Calculated properties

Formula & Space group & System & Method & Remark & Result \\
\hline
adsorbate-free Cu (100) facet & - & surface Cu atom (bonded to 8 Cu, and to C of the adsorbate; 0.1 Å above the adsorbate-free surface's top heavy atom; one of 2 alike) beside reacted InMe3 (split into CH3In (on Cu) and 2 × CH3 (on Cu)), coverage 0.99 per nm² & PBEsol ΔSCF on r2SCAN+rVV10 geometries & its lab check passed, but had no case like this; other products may be lower & Cu 2p3/2 binding energy (referenced to the Fermi level, calibrated to one measured line) 932.63 eV; Cu 2p3/2 BE shift from the substrate signal -0.18 eV \\
SiH3CH3 adsorbed on Si-terminated Mo3Si(110) precovered with 17.0 O per nm² & - & 1.35 nm² cell & rev-vdW-DF2 & the surface itself rearranges; the layer rearranges into a lower form than its reference; it may split as it lands; the layer has a lower arrangement that the search missed; the search may have missed a lower arrangement of the layer; may include a further rebuilding of the surface & net Bader charge of the adsorbate 0.10 e; work function change upon adsorption, ΔΦ -1.20 eV; largest harmonic frequency of the adsorbed species 3053 cm^-1 \\
non-crystalline In–Ga–Zn oxide with [In]:[Ga]:[Zn] = 5:1:3 & - & In atom (bonded to 5 O; 2.58 Å from the defect) at interstitial H (charge -1; as a hydroxyl; nearest metals Zn at 2.3 Å, In at 2.6 Å, Ga at 2.8 Å, In at 2.9 Å and Zn at 3.0 Å) & r²SCAN & not checked against measurements; a learned potential made the glass; it may ionize in a larger cell; metals trap two of the electrons, and in HSE06 such forms are almost never as stable as charge +1; without the cell's charged background, about 0.2 eV higher per unit of positive charge; with the core hole its sign may differ & In 1s XPS binding energy shift (initial-state approximation) referenced to the mean of all In sites in the defect-free film -0.06 eV; In 1s binding energy shift without final-state effects, relative to the same atom in the absence of the defect -0.23 eV \\
In-Ga-O in the amorphous phase (In:Ga at. ratio 2:1) & - & O atom (bonded to 2 In and 2 Ga at 1.91 to 2.26 Å), defect-free, quenched sample 7 & HSE06 on r2SCAN geometries & such values missed their lab check; a learned potential made the glass & ¹⁷O NMR quadrupolar coupling parameter C_Q -1.55 MHz \\
hydroxylated monoclinic HfO2(-111), with 2.3 terminal OH and 2.3 bridging OH per nm² & - & F atom (bonded to Hf of the surface; accepting an H bond from O) of reacted SiMe3F (split into C3H9Si (on O) and F (on Hf)), coverage 0.76 per nm² & HSE06 ΔSCF on r2SCAN+rVV10 geometries & its lab check passed, but had no case like this; other products may be lower & F 1s BE (vs. E_vac of the adsorbate-free surface, one-point calibration to experiment) 689.15 eV \\
O at an interstitial site in low-density amorphous InGaZnO4, ρ = 4.75 g cm⁻³ & - & at a site where it rests at charge 0 as a peroxide ion, with O bonded to Ga at 1.91 Å, Zn at 2.03 Å, and O bonded to Ga at 1.89 Å, Zn at 2.20 Å, Fermi level at the conduction band minimum, against ½O2 & DD-PBE0 & a learned potential made the glass; not checked against measurements, and a related check on crystals missed; one site in one model; a lower form exists & E^f (q = 0) 0.99 eV \\
In-Ga-O in the amorphous phase (In:Ga at. ratio 1:2) & - & H atom (neighbours Ga at 1.60 Å (which has 3 O), In at 2.05 Å (5 O), Ga at 2.12 Å (4 O); nearest O at 2.47 and 2.47 Å) at an O vacancy holding one H (charge +1; as H on metal; the missing O was bonded to 1 In and 2 Ga; nearest metals Ga at 1.8 Å, Ga at 1.9 Å, In at 2.1 Å, Ga at 3.0 Å and Ga at 3.3 Å) & r²SCAN & such values missed their lab check, which had only other elements; a learned potential made the glass & ²H quadrupole coupling constant C_Q 0.075 MHz; asymmetry parameter η of the electric field gradient tensor 0.46 \\
beta-Si3N4 & - & C replacing Si paired with Ge replacing Si (C_{Si}–Ge_{Si}), charge -1, spin 1/2, about C1 symmetry, nucleus: Si with 4 N at 1.73 to 1.77 Å, 2.99 Å from the atom with the most spin & HSE06 & the isotropic part lacks core polarization & isotropic part of the ²⁹Si hyperfine tensor -75.0 MHz; silicon-29 dipolar hyperfine coupling constant (A∥ − A_iso)/2 -4.17 MHz \\
Ti(N(CH3)2)3Cp adsorbed on Si-terminated C54-TiSi2(111) precovered with 4.4 I per nm² & - & 1.82 nm² cell & rev-vdW-DF2 & - & length of the longest Ti-N bond within the adsorbed species 1.94 Å; length of the longest C-N bond within the adsorbed species 1.46 Å; length of the longest Ti-C bond within the adsorbed species 2.46 Å; adsorbate C–C bond length 1.42 Å \\
AlN(0001) partially F-terminated, 3 F to every 4 top-layer Al & - & recoil ejection of F from the surface, kick along the outward normal to the F atom, which has 1 F-Al bond to the surface and is outermost, 1.00 nm² cell at 0 K & r2SCAN molecular dynamics & not checked against measurements; the fragment may still share charge with the slab where its flight was stopped; from the kinematics of one elastic head-on hit from behind, so not a sputtering threshold & minimum incident He ion energy to reach the recoil threshold 13.3 eV; minimum incident Ne ion energy to reach the recoil threshold 7.65 eV; minimum incident Ar ion energy to reach the recoil threshold 8.75 eV; minimum incident Kr ion energy to reach the recoil threshold 12.7 eV; minimum incident Xe ion energy to reach the recoil threshold 17.3 eV; threshold incident electron energy E_th for knock-on ejection 62.4 keV \\
vitreous As2Se3 & - & reaction As-As + HF → As-F + H-As of one molecule with one As-As bond, at one 2.46 Å bond picked as typical, with the attacked As bonded to 2 Se and 1 As, and the leaving As to 2 Se and 1 As at angles of 88° and 105° to the bond & PBE0-D3(BJ) on r2SCAN+rVV10 geometries & not checked against measurements; a learned potential made the glass & energy of the unreacted molecule adjacent to the bond vs. the isolated molecule and guest-free glass -0.40 eV \\
Cl solute at the coincidence interface between Ru(0001) and Ti(0001) & - & one solute atom per 1.01 nm², matched at 16:13 surface cells, rotated by 13.9°, Ti strained by 2.2% and 2.2% & PBEsol & not checked against measurements; an idealized interface, with no sites tried inside the Ti; a lower structure may exist; a lower, rearranged form isn't counted & E_seg at the most favorable segregation site, relative to a substitutional site in bulk Ru (negative if bound) -1.81 eV \\
RuSi & Pm-3m, no. 221 & Ti diffusion by exchange with a vacancy, on Si's site, paired with a vacancy of Si, rich limits set by the pure elements or spontaneous vacancies, ignoring other compounds & r²SCAN & this method missed its lab check; diffusion in real samples may be far faster & activation energy of diffusion with equilibrium vacancies, Ru-rich 4.04 eV; activation energy of diffusion with equilibrium vacancies, Si-rich 4.31 eV \\
aqueous deprotonation step [As(C4H3O6)(OH)3]⁻ → [As(C4H2O6)(OH)3]²⁻ + H⁺ & - & ligand, in any protonation state: L-tartrate & LC-ωPBE-D3(BJ)/SMD//B3LYP-D4 with no outer waters and a literature proton hydration energy & the same calculation in ωB97M-V/SMD missed its lab check; the method's mean absolute error on like measurements is 4.1 log units & acid dissociation constant (pKa) at 25 °C 6.7 \\
reaction chd* → cyclo[CH2CHCHCHCHCH]* + H* on Ir(111) precovered with 1.9 (Cp) per nm² & - & 1.61 nm² cell, chd: 1,3-cyclohexadiene & r2SCAN+rVV10//rev-vdW-DF2 & the same calculation in rev-vdW-DF2 missed its lab check on clean surfaces' barriers; the layer has a lower arrangement that the search missed; the clean surface's cell may differ in width & change in apparent activation energy relative to the clean surface, both measured from the gas phase 0.57 eV \\
non-crystalline In–Ga–Zn oxide with [In]:[Ga]:[Zn] = 3:2:1 & - & O atom (bonded to 3 In; 2.06 Å from the defect) at interstitial H (charge -1; as a hydroxyl; nearest metals Ga at 2.3 Å, Ga at 2.6 Å, Zn at 2.6 Å, Ga at 2.7 Å and In at 2.9 Å) & HSE06 on r2SCAN geometries & such values missed their lab check; a learned potential made the glass; it may ionize in a larger cell; metals trap two of the electrons, and in HSE06 such forms are almost never as stable as charge +1 & ¹⁷O NMR quadrupolar coupling parameter C_Q 4.68 MHz \\
adsorbate-free Mo (110) facet & - & surface Mo atom (bonded to H and 10 Mo, and to Si of the adsorbate; level with the adsorbate-free surface's top heavy atom; one of 2 alike) beside reacted SiH3Cl (split into SiH2 (on Mo), H (on Mo) and Cl (on Mo)), coverage 0.89 per nm² & RPBE ΔSCF on r2SCAN+rVV10 geometries & its lab check passed, but had no case like this; other products may be lower & Mo 3d5/2 binding energy (referenced to the Fermi level, calibrated to one measured line) 227.62 eV; Mo 3d5/2 BE shift from the substrate signal -0.28 eV \\
alpha-quartz SiO2 & P3221, no. 154 & Zr replacing Si paired with a Si vacancy defect (Zr_{Si}–v_{Si}), net spin 1 μB at charge +1 and 0 μB at charge 0 & DD-r2SCAN & such values missed their lab check & vertical PL energy, conduction band electron captured by the defect at q = +1 5.61 eV; vertical optical ionization energy, electron to the conduction band, initial charge state 0 9.67 eV; vertical photoluminescence energy for hole capture at charge 0 0.91 eV; E_opt (vertical), hole photoionization to the valence band from charge +1 4.97 eV \\
excess Ir atom in non-crystalline Ta3N5 & - & charge -1, Fermi level at mid-gap, mean over cells' lowest sites & r2SCAN+rVV10 on r2SCAN geometries & not checked against measurements; a learned potential made the glass; charge or spin leaves the guest in some cells & E_sol (ref. bulk Ir) 1.20 eV; E_sol (ref. free Ir atom) -6.38 eV \\
isolated Zn adatom on single-layer hexagonal BN & - & unreacted with the surface & r2SCAN+rVV10 & this method missed its lab check & adatom adsorption energy vs. free atom, sign chosen so that positive means bound 0.14 eV \\
gas-phase ligand exchange between HfCl4 and Ga(CH3)3 to form Hf(CH3)Cl3 and Ga(CH3)2Cl & - & - & collision-limit rate theory on PBE0-D3(BJ)//ωB97X-D3(BJ) & not checked against measurements; no saddle was found, and the real rate may be far lower & log10 of an upper bound on the high-pressure-limit rate coefficient in cm³ molecule⁻¹ s⁻¹ at 100 °C -13.2; log10 of an upper bound on the high-pressure-limit rate coefficient in cm³ molecule⁻¹ s⁻¹ at 200 °C -12.2; log10 of an upper bound on the high-pressure-limit rate coefficient in cm³ molecule⁻¹ s⁻¹ at 300 °C -11.5; log10 of an upper bound on the high-pressure-limit rate coefficient in cm³ molecule⁻¹ s⁻¹ at 400 °C -10.9 \\
ZrN & Fm-3m, no. 225 & interstitial Os (Os_{i}) diffusion & r²SCAN & not checked against measurements & migration barrier in all three dimensions 0.39 eV; highest saddle-point energy along the Os diffusion path relative to bulk Os 10.23 eV; relative energy of the true interstitial configuration, referenced to the most stable configuration with the atom on a host site 0.07 eV; E_m for the direct interstitial mechanism, solute never residing on a host site 0.33 eV \\
Pt atom occupying an Ta site in amorphous Ta39Al14N47 & - & mean over sites & r²SCAN & not checked against measurements; a learned potential made the glass & substitution energy relative to bulk Pt and bulk Ta 1.39 eV \\
α-Al2O3 (0001) (hydroxylated, bridging OH: 15.3 nm⁻²) & - & C atom (in a molecule with no bond to the surface; bonded to 3 H and Al; one of 3 alike) of intact adsorbed Al2Me6, coverage 0.73 per nm² & PBEsol ΔSCF on r2SCAN+rVV10 geometries & its lab check passed, but had no case like this; partly dissociated, with a bond stretched by over 18% & C 1s BE (vs. E_vac of the adsorbate-free surface, one-point calibration to experiment) 287.50 eV \\